First-principles data

Task: estimate the RPBE on r2SCAN geometries result for Cu on N's site in TiN (Fm-3m) (rich limits set by the pure elements or spontaneous vacancies, ignoring other compounds) (remark: not checked against measurements).
Answer: solution energy (Ti-rich, Cu from bulk Cu) 3.45 eV and solution energy (N-rich, Cu from bulk Cu) 5.21 eV

Task: estimate the PBEsol on r2SCAN geometries result for a Ru dopant on a Hf site (Ru_{Hf}) in hafnium nitride (HfN) (Fm3̄m) (rich conditions defined by equilibrium with the elemental solids or by vacancy formation energies falling to zero, other intermetallic or compound phases disregarded) (remark: not checked against measurements).
Answer: solution energy (Hf-rich, Ru from bulk Ru) 4.39 eV and solution energy (N-rich, Ru from bulk Ru) 2.49 eV

Task: estimate the r2SCAN meta-GGA result for Al on Si's site in Ti5Si3 (P63/mcm) (rich limits set by the pure elements or spontaneous vacancies, ignoring other compounds) (remark: not checked against measurements).
Answer: solution energy (Ti-rich, Al from bulk Al) -0.80 eV and solution energy (Si-rich, Al from bulk Al) 1.37 eV

Q: What does RPBE on rescaled r2SCAN geometries give for the bound H–vacancy pair, with the vacancy on the Nb site, in diniobium nitride (Nb₂N) (P3̄1m) (H coordination: 3 Nb + 1 N, incl. E_f of the Nb vacancy, μ_H from H₂(g), μ_Nb from elemental Nb) (remark: not checked against measurements)?
A: The solution energy (without zero-point energy) is 2.39 eV and the solution energy (with zero-point energy from r2SCAN) is 2.45 eV.

Task: estimate the PBEsol on r2SCAN geometries result for a Zn dopant on a C site (Zn_{C}) in tantalum carbide (TaC) (Fm3̄m) (rich conditions defined by equilibrium with the elemental solids or by vacancy formation energies falling to zero, other intermetallic or compound phases disregarded) (remark: not checked against measurements).
Answer: solution energy (Ta-rich, Zn from bulk Zn) 3.58 eV and solution energy (C-rich, Zn from bulk Zn) 4.01 eV

Task: estimate the optB86b-vdW on r2SCAN geometries result for Pd on Ti's site in TiAl3 (I4/mmm) (remark: not checked against measurements).
Answer: solution energy (against bulk Pd and bulk Ti) 0.34 eV

Task: estimate the DD-PBE0 on r2SCAN geometries result for an Cu atom dissolved interstitially in amorphous ZnSnO₃ (total charge +2, EF halfway between the band edges, sample mean over cells with the metal at each cell's lowest-energy site) (remark: not checked against measurements; a learned potential made the glass).
Answer: solution energy (against a free Cu atom) -4.42 eV

Q: What does RPBE on rescaled r2SCAN geometries give for Br at an interstitial site (Brᵢ) in nickel monoaluminide (NiAl) (Pm3̄m) (most favorable position, Br surrounded by 4 Ni and 4 Al atoms, with respect to Br in gaseous Br₂) (remark: not checked against measurements; the small cell strains the interstitial, raising its energy)?
A: The solution energy (without zero-point energy) is 7.27 eV and the solution energy (with zero-point energy from r2SCAN) is 7.30 eV.